Calculations on the (100) facet of ordered Mg0.2Hg0.4Zn0.4Te [Imm2] (4.4 Å thick) with DFT (PBEsol) yield an electron affinity of 3.6 eV. Calculations on the (110) surface of HfV2O6 [C2/m] (6.5 Å film) with r2SCAN meta-GGA yield an electron affinity of 4.6 eV. With DFT (PBEsol), we obtain for the (100) facet of RbCa2Cl5 [Immm] (8.4 Å thick) an electron affinity of 2.0 eV. Calculations on the (11-20) facet of Li4SrBi2 [R-3m] (11.9 Å thick) with r2SCAN+rVV10 yield an electron affinity of 3.1 eV. Calculations on a (010) film of Fe2PVO7 (about 8 Å thick ({11-20} on the underlying hexagonal axes), with S for the outermost O) with DFT (PBEsol) yield an electron affinity of 5.4 eV. Calculations on the (100) facet of ScCuOS [P4/nmm] (3.6 Å thick) with DFT-LDA yield an electron affinity of 3.5 eV. With DFT-LDA, we obtain for a sheet of CdBr2 an electron affinity of 4.4 eV. With HSE06 hybrid DFT, we obtain for the (110) facet of Rb2CaBr4 [C2/m] (8.2 Å thick) an electron affinity of 1.9 eV. With DFT-LDA, we obtain for the (11-20) facet of ordered Ga0.6Al0.4P0.6Sb0.4 [R3m] (6.1 Å thick) an electron affinity of 5.0 eV. With LDA+SOC, we obtain for an ultrathin sheet of BSe [P-3m1] (3-layer slab) an electron affinity of 3.2 eV. Calculations on an ultrathin sheet of ordered In0.5Ga0.5S0.75Se0.25 [Cm] (2-layer slab) with DFT-LDA (remark: doubtful) yield an electron affinity of 4.9 eV. With HSE06 hybrid DFT, we obtain for a (010) slab of Sr2Zn3O5 (≈8-Å-thick layer with the outermost Zn substituted by Mg, indices in the ordered crystal's lattice basis) an electron affinity of 1.9 eV.